Computed values

LDA+U gives tetragonal CuAgHgSnSe₄ (I4̄, tetragonal) a volume of 24.9 Å³ per atom.
AM05 predicts that NaScCu2Cl6 (R-3) (remark: doubtful) has a conduction-band effective mass of 2.96 m_e.
LDA gives monoclinic zirconium vanadium nitride (Zr₂VN₃) (C2/m, monoclinic) a theoretical band gap of 0.00 eV.
HSE06 predicts that gallium phosphide has a theoretical band gap of 2.28 eV. When GaP (F-43m) is measured, the band gap is 2.24 eV (p-type).